First-principles data

NaGaO$_{2}$ (R$\bar{3}$m, No. 166)
functional: r²SCAN
closest Ga–O contact distance: 2.02 Å
closest Na–O contact distance: 2.35 Å

Na$_{2}$ZnSe$_{2}$ (Ibam, No. 72)
functional: r²SCAN
closest Zn–Se contact distance: 2.48 Å
closest Na–Se contact distance: 2.91 Å

Y2Ga2Al3 (C2/m)
functional: r²SCAN
Ga–Ga nearest-neighbor distance: 2.50 Å
closest Ga–Al contact distance: 2.62 Å
closest Y–Ga contact distance: 2.97 Å

Ni$_{3}$InTe$_{2}$ (I4/mmm, No. 139)
functional: r²SCAN
closest Ni–Te contact distance: 2.48 Å
closest Ni–In contact distance: 2.66 Å